Q: What does DFT-r2SCAN give for GdLu3S6 (space group P2_1/m)?
A: The formation energy is -2.33 eV per atom.

Task: estimate the DFT-r2SCAN result for Ag4(SeO4)I2 (space group Pna2_1).
Answer: electron mass (along a) 0.24 m_e, electron mass (along b) 0.25 m_e and electron mass (along c) 0.27 m_e